Crystal  System  Method  Remark  Result
H₂ adsorbed on Mo(321) with an Cl precoverage of 7.2 nm⁻²  1.11 nm² cell  rev-vdW-DF2  -  net Bader charge on the adsorbate -0.10 e; work function change on adsorption 0.06 eV; highest harmonic wavenumber of the adsorbate 2815 cm-1
SiH2(NEt2)2 adsorbed on bare bixbyite In2O3(111)  coverage 0.56 per nm², intact  r2SCAN+rVV10  at best metastable, as a reacted form is lower in r2SCAN+rVV10  net Bader charge on the adsorbate 0.30 e; vacuum level shift on adsorption -0.56 eV
O₃(ads) on C₂H₅-precovered Ru(10-15) with a C₂H₅ areal density of 5.9 × 10^14 cm⁻²  1.35 nm² cell  rev-vdW-DF2  includes a transfer of charge that depends on the cell, and is probably overstated; an adsorbed state may be short-lived; only a state on top of the layer, and a chemisorbed one may have been missed; it may split as it lands; the layer has a lower arrangement that the search missed; the search may have missed a lower arrangement of the layer  net Bader charge on the adsorbate -0.55 e; work function change on adsorption 0.90 eV; highest harmonic wavenumber of the adsorbate 1011 cm-1
SiH₃ adsorbed on the Si-terminated (10-12) face of NbSi₂ after preadsorption of 7.8 CH₃O species per nm²  1.53 nm² cell  rev-vdW-DF2  the surface itself rearranges; the layer rearranges into a higher form than its reference, and a lower one may exist  net Bader charge on the adsorbate -0.46 e; work function change on adsorption 0.07 eV; highest harmonic wavenumber of the adsorbate 2078 cm-1
CH₃O on Ir(111) with 1.9 hfac nm⁻² preadsorbed  1.61 nm² cell, hfac: hexafluoroacetylacetonate  rev-vdW-DF2  -  net Bader charge on the adsorbate -0.34 e; work function change on adsorption -0.26 eV; highest harmonic wavenumber of the adsorbate 3047 cm-1
cyclic adsorbate cyclo[CCCHCHCHCH] on a Rh(100) slab  -  rev-vdW-DF2  -  net Bader charge on the adsorbate -0.36 e; work function change on adsorption (one adsorbate per 1.16 nm²) -0.56 eV; highest harmonic wavenumber of the adsorbate 3093 cm-1
SiH₃CH₃ adsorbed on silicon-terminated RhSi(011) with the MnP structure (lattice axes b < a < c) and a precoverage of 20.2 Rh per nm²  1.58 nm² cell  rev-vdW-DF2  it may split as it lands  net Bader charge on the adsorbate 0.37 e; work function change on adsorption -0.50 eV; highest harmonic wavenumber of the adsorbate 3025 cm-1
CoH(PF₃)₄ on Co/Si-terminated CoSi(100) with 2.6 preadsorbed PF₃ per nm²  1.56 nm² cell  rev-vdW-DF2  -  net Bader charge on the adsorbate -0.12 e; work function change on adsorption -0.29 eV; highest harmonic wavenumber of the adsorbate 1834 cm-1